{"compound": "SrCaGeO4", "space_group": "Cmcm", "method": "r2SCAN", "volume per atom [Å³/atom]": 12.4}
{"compound": "Cu3FeTi4", "space_group": "P4/mmm", "method": "r2SCAN", "remark": "doubtful", "volume per atom [Å³/atom]": 14.1}